| Formula | Symmetry | Theory | Permittivity at 633 nm (ε1) | Permittivity at 633 nm (ε2) |
|---|---|---|---|---|
| Mo3Al2Si4 | No. 5 | DFT (r2SCAN) | 18 | 15 |
| HfZr2 | Pnma | DFT (r2SCAN) | -0.57 | 29 |
| Ni4Pt4Cu | No. 139 | DFT (r2SCAN) | -15 | 22 |
| Sc4Co2NiIr | No. 166 | DFT (r2SCAN) | 1.5 | 15 |
| Mg2Ni3Si | No. 166 | DFT (r2SCAN) | -9.9 | 16 |
| Ni7Ge | No. 225 | DFT (r2SCAN) | -8.5 | 19 |
| CaY2In3 | P4/mmm | DFT (r2SCAN) | -0.64 | 27 |
| YPt2O4 | I41/a | DFT (r2SCAN) | 2.2 | 1.8 |